Calculated properties

Sn2SbTe2 (space group I4/m) by r²SCAN → share of sunlight that a flat surface absorbs 26 %, plasmonic quality −ε1/ε2 at 350 nm 2.10, reflectance at 350 nm 79 %, transmittance of daylight through a film 10 nm thick 12 %, contrast of the reflectance between polarisations at 350 nm 2 points, ratio of the second-greatest to the greatest of the three principal plasma energies 0.53
Zr2CS MAX phase (space group P63/mmc, #194) by r2SCAN+rVV10 → share of sunlight that a flat surface absorbs 46 %, plasmonic quality −ε1/ε2 at 1550 nm 0.00, reflectance at 1550 nm 65 %, contrast of the reflectance between polarisations at 1550 nm 7 points
cubic Ge1 Li1 Sb1 (space group F-43m, #216) by r²SCAN → share of sunlight that a flat surface absorbs 9 %, plasmonic quality −ε1/ε2 at 300 nm 5.23, reflectance at 300 nm 87 %, transmittance of daylight through a film 10 nm thick 21 %
SrAl4 (space group I4/mmm) by r²SCAN → share of sunlight that a flat surface absorbs 40 %, plasmonic quality −ε1/ε2 at 300 nm 1.43, reflectance at 300 nm 72 %, transmittance of daylight through a film 10 nm thick 13 %, contrast of the reflectance between polarisations at 300 nm 4 points, ratio of the second-greatest to the greatest of the three principal plasma energies 1
orthorhombic Ge1 Na1 Pt1 (space group Pnma, #62) by r²SCAN → share of sunlight that a flat surface absorbs 39 %, plasmonic quality −ε1/ε2 at 633 nm 0.21, reflectance at 633 nm 56 %, transmittance of daylight through a film 10 nm thick 28 %, contrast of the reflectance between polarisations at 633 nm 7 points
YTaB4 (space group Cmmm) by r²SCAN → share of sunlight that a flat surface absorbs 52 %, plasmonic quality −ε1/ε2 at 633 nm 0.00, reflectance at 633 nm 43 %, transmittance of daylight through a film 10 nm thick 28 %
hexagonal Hg2 Lu1 (space group P6/mmm, #191) by r2SCAN+rVV10 → share of sunlight that a flat surface absorbs 36 %, plasmonic quality −ε1/ε2 at 633 nm 0.37, reflectance at 633 nm 60 %, transmittance of daylight through a film 10 nm thick 30 %, contrast of the reflectance between polarisations at 633 nm 10 points
cubic Al1 Cu7 (space group Fm-3m, #225) by r²SCAN → share of sunlight that a flat surface absorbs 21 %, plasmonic quality −ε1/ε2 at 800 nm 4.02, reflectance at 800 nm 91 %, transmittance of daylight through a film 10 nm thick 41 %, contrast of the reflectance between polarisations at 800 nm 0 points
Sc2Ir6C (space group Fm-3m) by r²SCAN → share of sunlight that a flat surface absorbs 45 %, plasmonic quality −ε1/ε2 at 633 nm 0.00, reflectance at 633 nm 49 %, transmittance of daylight through a film 10 nm thick 16 %, contrast of the reflectance between polarisations at 633 nm 0 points, mean ε2 of the transitions between bands from 800 to 2500 nm 24.0
hexagonal Al1 Ga1 Y1 (space group P-6m2, #187) by r²SCAN → share of sunlight that a flat surface absorbs 50 %, plasmonic quality −ε1/ε2 at 633 nm 0.00, reflectance at 633 nm 42 %, transmittance of daylight through a film 10 nm thick 27 %
antifluorite Rh2As by r²SCAN → share of sunlight that a flat surface absorbs 43 %, plasmonic quality −ε1/ε2 at 633 nm 0.00, reflectance at 633 nm 49 %, transmittance of daylight through a film 10 nm thick 26 %, contrast of the reflectance between polarisations at 633 nm 0 points, mean ε2 of the transitions between bands from 800 to 2500 nm 14.0
orthorhombic P1 Re1 Tc1 (space group Pnma, #62) by r²SCAN → share of sunlight that a flat surface absorbs 45 %, plasmonic quality −ε1/ε2 at 633 nm 0.00, reflectance at 633 nm 57 %, transmittance of daylight through a film 10 nm thick 16 %, contrast of the reflectance between polarisations at 633 nm 1 points
hexagonal Al1 C2 Si1 Ti4 (space group P-6m2, #187) by r²SCAN → share of sunlight that a flat surface absorbs 47 %, plasmonic quality −ε1/ε2 at 532 nm 0.00, reflectance at 532 nm 45 %, transmittance of daylight through a film 10 nm thick 29 %, contrast of the reflectance between polarisations at 532 nm 1 points
tetragonal P1 Rh5 Sc1 (space group P4/mmm, #123) by r²SCAN → share of sunlight that a flat surface absorbs 37 %, plasmonic quality −ε1/ε2 at 450 nm 0.29, reflectance at 450 nm 63 %, contrast of the reflectance between polarisations at 450 nm 4 points
rhombohedral In1 Li2 Mg2 (space group R3m, #160) by r²SCAN → share of sunlight that a flat surface absorbs 32 %, plasmonic quality −ε1/ε2 at 250 nm 2.91, reflectance at 250 nm 78 %, transmittance of daylight through a film 10 nm thick 17 %
hexagonal Al1 Mg1 Y1 (space group P-62m, #189) by r²SCAN → share of sunlight that a flat surface absorbs 38 %, plasmonic quality −ε1/ε2 at 532 nm 0.57, reflectance at 532 nm 65 %, transmittance of daylight through a film 10 nm thick 20 %